First-principles data

- Ni(PF₆)₂ (P1̄): r²SCAN+U+rVV10 average Bader volume of Ni 8.8 Å^3, average Bader volume of P 2.2 Å^3, average Bader volume of F 12.3 Å^3
- K3AgCu2F9 (P-1): r²SCAN+U average Bader volume of K 18.5 Å^3, average Bader volume of Ag 14.6 Å^3, average Bader volume of Cu 8.4 Å^3, average Bader volume of F 13.9 Å^3